[PBEsol] CSi3 (P3m1), (11-20) face, 8.4 Å film: surface energy = 0.73 J/m²
[PBE] B2 YRh (Pm-3m), (110) surface, 4.8 Å film (remark: doubtful: it includes the strain energy of another functional's geometry): surface energy = 1.11 J/m²
[SevenNet-0+D3(BJ) (machine-learned potential)] ordered Ge0.5Si0.5O2 (P2_1/c), (001) face, 4.7 Å film: surface energy = 1.08 J/m²
[PBEsol] YCo2Ge2 (I4/mmm), (100) face, 3.9 Å film: surface energy = 1.83 J/m²
[PET-OMAD-S+D3(BJ) (machine-learned potential)] lithium fluoride, (001) face, 10.0 Å film: surface energy = 0.72 J/m² [lab value: LiF (Fm-3m): surface energy = 0.34 J/m² (single crystal)]
[SevenNet-l3i5 (machine-learned potential)] Ga2AlAsSb2 (P3m1), (11-20) face, 4.2 Å film: surface energy = 0.40 J/m²
[PBEsol] RhPtO4 (Cmmm), (010) face, 6.4 Å film: surface energy = 1.13 J/m²
[PBEsol] InGaAlAs3 (Imm2), (010) surface, 4.1 Å film: surface energy = 0.56 J/m²
[PET-OMat-S (machine-learned potential)] Ti3Cu2Al (Pmmn), (010) face, 16.7 Å film: surface energy = 1.93 J/m²
[EAM (force field)] MoFe3 (P6_3/mmc), (0001) face, 8.1 Å film: surface energy = 1.42 J/m²
[SevenNet-0 (machine-learned potential)] ordered Mg0.5Zn0.5O (P4/mmm), (110) face, 12.6 Å film: surface energy = 0.71 J/m²
[PBEsol] ordered ZnS0.8Se0.2 (R3m), (11-20) face, 7.7 Å film: surface energy = 0.45 J/m²